DFT results

Task: estimate the PBE result for AlFeLa2O6 [#123] (under 5 GPa pressure) (remark: doubtful).
Answer: largest spin moment on one atom 2.089 μB

Task: estimate the r2SCAN result for WNi6Ba4O16 [#119].
Answer: largest spin moment on one atom 1.810 μB